Crystal & Case & Theory & Remark & Result \\
\hline
the reaction RhCl(CO)2* + H* → Rh(CO)2* + HCl* on Rh(111) precovered with 11.9 H per nm² & 1.01 nm² cell & harmonic transition-state theory on r²SCAN+rVV10//rev-vdW-DF2 & the same calculation in rev-vdW-DF2 missed its lab check on clean surfaces' barriers; no saddle was found on the path; the slab's lower magnetic state isn't used; may be too fast, as any rise to the separated fragments isn't counted & log10 of the forward rate constant in site⁻¹ s⁻¹ at 200 °C and unit coverages -2.2; log10 of the forward rate constant in site⁻¹ s⁻¹ at 300 °C and unit coverages 1.1; log10 of the forward rate constant in site⁻¹ s⁻¹ at 400 °C and unit coverages 3.4 \\
reaction CH3C(O)O* + O* → CH2C(O)O* + OH* on the Ru(0001) surface & - & harmonic transition-state theory on r²SCAN+rVV10//rev-vdW-DF2 & the same calculation in rev-vdW-DF2 missed its lab check on barriers; the barrier may be too low, as DFT didn't follow the whole path & log10 of the forward rate constant in site⁻¹ s⁻¹ at 200 °C and unit coverages -8.4; log10 of the forward rate constant in site⁻¹ s⁻¹ at 300 °C and unit coverages -4.7; log10 of the forward rate constant in site⁻¹ s⁻¹ at 400 °C and unit coverages -2.1; log10 of the reverse rate coefficient in s⁻¹ per surface site at 300 °C, for unit coverages of the reacting species 2.2 \\
H2* → 2 H* on H-precovered Mo(321) (13.5 H/nm²) & 1.11 nm² cell & harmonic transition-state theory on r²SCAN+rVV10//rev-vdW-DF2 & the same calculation in rev-vdW-DF2 missed its lab check on clean surfaces' barriers & log10 k_fwd (s⁻¹) at 200 °C 13.0; log10 k_fwd (s⁻¹) at 300 °C 13.1; log10 k_fwd (s⁻¹) at 400 °C 13.0; log10 of the reverse rate coefficient in s⁻¹ per surface site at 300 °C, for unit coverages of the reacting species 6.9; log10 of the reactive uptake coefficient at 300 °C, excluding site blocking by the layer -0.1 \\
step from cyclo[CCH2CH2CHCHCH2CH2CH]* and O* (initial state) to cyclo[CCH2CH2CHCCH2CH2CH]* and OH* (final state) on the Ir(111) facet & - & harmonic transition-state theory on RPBE//rev-vdW-DF2 & - & log10 of the forward rate constant in site⁻¹ s⁻¹ at 200 °C and unit coverages 1.9; log10 of the forward rate constant in site⁻¹ s⁻¹ at 300 °C and unit coverages 3.9; log10 of the forward rate constant in site⁻¹ s⁻¹ at 400 °C and unit coverages 5.3; log10 of the reverse rate coefficient in s⁻¹ per surface site at 300 °C, for unit coverages of the reacting species 2.6 \\